1. GaAlBiSb in Cc: TPSSh (remark: doubtful: it includes the strain energy of another functional's geometry) energy of mixing from GaAlBi2 and GaAlSb2 in the I-42d structure 6.159 meV/atom